## amorphous Al2O3 with 7.2 OH per nm², reaction C8H11O3Si* + H2 → C8H12O3Si + H* at a full inhibitor layer of trimethoxy(phenyl)silane (bound by SiPh(OMe)3 + H* → SiC8H11O2* + CH4O; 1.8 per nm²), 1.11 nm² cell
ωB97M-V//r2SCAN+rVV10 results
remark: r2SCAN+rVV10 missed its lab check on layers' densities and losses; crowded by its periodic images; one patch of a glass that a learned potential made; the slab has a lower form
activation barrier from the adsorbed state: 1.96 eV
ETS relative to the separated reactants: 1.84 eV

## bare TiN(100) slab, reaction [C6H13S]* + Mo(CO)6 → [C6H13S]Mo(CO)5* + CO at a full inhibitor layer of hexanethiol (bound by HexSH → C6H13S* + ½ H2; 5.6 per nm²), slab cell with a surface area of 1.78 nm²
optB88-vdW//r2SCAN+rVV10 results
remark: not checked against measurements; from a constrained structure, not a true saddle; its electronic state is in doubt
activation barrier from the adsorbed state: 6.03 eV

## β-Si₃N₄(0001) surface terminated with 6.0 Si-H and 6.0 NH groups per nm², reaction Ru(dmbd)(CO)3 → Ru(dmbd)(CO)2* + CO (Ru(dmbd)(CO)3 = tricarbonyl(2,3-dimethylbutadiene)ruthenium), slab cell with a surface area of 1.50 nm²
optB88-vdW//r2SCAN+rVV10 results
remark: r2SCAN+rVV10 missed its lab check on barriers
activation barrier from the adsorbed state: 2.25 eV
ETS relative to the separated reactants: 1.49 eV

## silicon (100) surface, 2×1 dimer reconstruction, with one hydrogen atom on each dimer atom, reaction Si-H* + Hf(OiPr)4 → Si-Hf(OiPr)3* + iPrOH (Hf(OiPr)4 = tetraisopropoxohafnium), slab cell with a surface area of 2.36 nm²
HSE06-D3(BJ)//r2SCAN+rVV10 results
remark: r2SCAN+rVV10 missed its lab check on barriers
activation barrier from the adsorbed state: 1.06 eV
ETS relative to the separated reactants: 0.12 eV

## pristine W(110), reaction Hf(MeCp)2Me2 → Hf(MeCp)Me2* + MeCp* (Hf(MeCp)2Me2 = dimethylbis(methylcyclopentadienyl)hafnium) at a full inhibitor layer of acetic acid (bound by AcOH → C2H3O2* + ½ H2; 7.4 per nm²), less one molecule per cell,, slab cell with a surface area of 1.48 nm²
optB88-vdW//r2SCAN+rVV10 results
remark: not checked against measurements; a surface atom is drawn up, over an unknown barrier; from a constrained structure, not a true saddle; its electronic state is in doubt; the inhibitors move aside, over an unknown barrier
activation barrier from the adsorbed state: 6.58 eV

## amorphous HfO₂ surface bearing 6.7 OH groups per nm², reaction O-H* + Y(MeCp)3 → O-Y(MeCp)2* + MeCpH (Y(MeCp)3 = tris(methylcyclopentadienyl)yttrium), slab cell with a surface area of 1.19 nm²
HSE06-D3(BJ)//r2SCAN+rVV10 results
remark: r2SCAN+rVV10 missed its lab check on barriers; a lower path may exist; crowded by its periodic images; one patch of a glass that a learned potential made
activation barrier from the adsorbed state: 0.67 eV

## pristine Ru(0001), reaction C4H10N* → C4H9N + H* at a full inhibitor layer of butylamine (bound by BuNH2 → C4H10N* + ½ H2; 2.5 per nm²), slab cell with a surface area of 1.57 nm²
rev-vdW-DF2//r2SCAN+rVV10 results
remark: r2SCAN+rVV10 missed its lab check on layers' densities and losses
activation barrier: 0.67 eV
reaction energy excluding product desorption: -0.06 eV
overall reaction energy to the desorbed, non-interacting products: 1.50 eV
ΔE_des (gaseous product): 1.55 eV

## α-cristobalite SiO2(101) with 4.9 Si-H per nm², reaction Si-H* + Ru(PhEt)(Et-chd) → Si-Ru(Et-chd)(PhEt·H)* (Ru(PhEt)(Et-chd) = (1-ethyl-1,4-cyclohexadiene)(ethylbenzene)ruthenium), 1.63 nm² cell
ωB97M-V//r2SCAN+rVV10 results
remark: r2SCAN+rVV10 missed its lab check on barriers; a lower path may exist
activation barrier from the adsorbed state: 1.60 eV
ETS relative to the separated reactants: 0.85 eV
largest step barrier relative to a minimum on the path: 1.74 eV